Calculated properties

Calculations on the V-Mn-Fe compound V3Mn4Fe (P4/mmm) with r²SCAN yield an energy of formation of -0.12 eV per atom.
Calculations on Li3InF6 (P21/c) with r²SCAN yield an energy of formation of -3.00 eV per atom.
With r²SCAN, we obtain for Y3Pt4Ge13 (R3c) an energy of formation of -0.52 eV per atom.
Calculations on barium copper silicide (BaCu2Si2) (I4/mmm) with r²SCAN yield an energy of formation of -0.26 eV per atom.
Calculations on zirconium silicide (Zr5Si3) (I4/mcm) with r²SCAN yield an energy of formation of -0.82 eV per atom. As measured, Zr5Si3 (P63/mcm) has a formation enthalpy of -138 kcal/mol, or -0.748 eV/atom (298 K).
Calculations on MgInTiCl6 (Cc) with r2SCAN+U+rVV10 yield an energy of formation of -1.76 eV per atom.
Calculations on strontium iron ruthenium oxide (Sr18Fe6Ru3O34) (C2/m) with r2SCAN+U yield an energy of formation of -2.54 eV per atom.
With r²SCAN, we obtain for CrFeRh4Ga2 (P4/mmm) an energy of formation of -0.53 eV per atom.
Calculations on the Sc-Pd-Au compound Sc2PdAu (P4/mmm) with r²SCAN yield an energy of formation of -0.88 eV per atom.
Calculations on As2ClIPb4S6 (Pmn2_1) with r2SCAN+rVV10 yield an energy of formation of -0.60 eV per atom.
Calculations on thorium gold silicide (Th3Au2Si4) (C2/m) with r²SCAN yield an energy of formation of -0.84 eV per atom.
With r2SCAN+rVV10, we obtain for C11H13N5 (P-1) an energy of formation of 0.07 eV per atom.
Calculations on PuCuIn5 (P4/mmm) with r²SCAN yield an energy of formation of -0.27 eV per atom.
Calculations on the Sc-In-Sn compound ScInSn (Cmcm) with r²SCAN yield an energy of formation of -0.48 eV per atom.
Calculations on lithium manganese bromide (Li5MnBr8) (Cmmm) with r2SCAN+U yield an energy of formation of -1.49 eV per atom.
Calculations on rubidium barium neptunium oxide (Rb3Ba2NpO6) (C2/m) with r2SCAN+U yield an energy of formation of -2.58 eV per atom.
With r2SCAN+rVV10, we obtain for Cl3I3KTa (R3m) an energy of formation of -1.27 eV per atom.
With r2SCAN+rVV10, we obtain for FrTbCdSe3 (Cmcm) an energy of formation of -1.59 eV per atom.
With r²SCAN, we obtain for Cs2O7Sb4 (P-1) an energy of formation of -1.55 eV per atom.
With r²SCAN, we obtain for silver arsenide (Ag2As3) (C2/m) an energy of formation of 0.06 eV per atom.
With r²SCAN, we obtain for Cd2Na3S6Sb (C2/m) an energy of formation of -0.88 eV per atom.
Calculations on hafnium nickel silicide (Hf3Ni2Si4) (C2/m) with r²SCAN yield an energy of formation of -0.80 eV per atom.
With r2SCAN+rVV10, we obtain for strontium nickel carbide (SrNiC) (P4/nmm) an energy of formation of 0.09 eV per atom.
Calculations on sodium zinc tin phosphide (Na2Zn3SnP4) (Cm) with r²SCAN yield an energy of formation of -0.42 eV per atom.
With r2SCAN+U, we obtain for calcium iron molybdenum oxide (Ca3Fe2Mo2O12) (P1) an energy of formation of -2.39 eV per atom.
Calculations on scandium telluride (Sc7Te) (Cmcm) with r²SCAN yield an energy of formation of -0.33 eV per atom.
Calculations on AsBa2InSe5 (Cmc2_1) with r2SCAN+rVV10 yield an energy of formation of -1.33 eV per atom.
With r2SCAN+rVV10, we obtain for C15H11NO3 (P-1) an energy of formation of -0.22 eV per atom.
Calculations on strontium aluminum osmium oxide (SrAlOsO5) (C2/c) with r²SCAN yield an energy of formation of -2.40 eV per atom.
With r2SCAN+rVV10, we obtain for LaAs2 (Cmce) an energy of formation of -1.19 eV per atom.
With r2SCAN+rVV10, we obtain for Cl4PoRb2 (I4/mmm) an energy of formation of -1.66 eV per atom.
Calculations on calcium ruthenium germanide (Ca3Ru2Ge4) (C2/m) with r²SCAN yield an energy of formation of -0.60 eV per atom.